DFT results

Formula & Symmetry & System & Theory & Remark & Mean electron effective mass [m_e] & measured \\
\hline
orthorhombic CdSn₂MgO₄ & No. 44 & - & LDA & - & 2.04 & - \\
ZnTe & F-43m & +1.2% biaxial strain in the (001) plane & r2SCAN & - & 0.11 & unstrained ZnTe (F-43m): electron mass 0.124 m_e (conduction band edge) \\
CaPbTi2O6 & P4/mmm & - & PBE & doubtful: the result may have an error that comes from the set-up or the analysis & 0.63 & - \\
tetragonal magnesium metastannate (MgSnO₃) & No. 99 & - & PBE+D3(BJ) & - & 0.21 & - \\